Simulation summary

Zn$_{8}$IrMg$_{3}$ (space group Cm); r2SCAN; density of states within about 0.4 eV of the Fermi energy: 0.211 states/eV per atom